| crystal | symmetry | functional | formation energy [eV/atom] |
|---|---|---|---|
| tetragonal strontium calcium oxide SrCaO2 | No. 123 | DFT (r2SCAN) | -3.05 |